compound	case	theory	remark	solute segregation energy, referenced to a substitutional site in bulk Mo (negative values favour segregation) [eV]
Zn segregated at the Σ5 (210)[001] symmetric tilt grain boundary in bcc Mo	substituting for Mo 0.5 Å from the boundary plane, one solute atom per 0.89 nm²	DFT-r2SCAN	this method missed its lab check	-0.63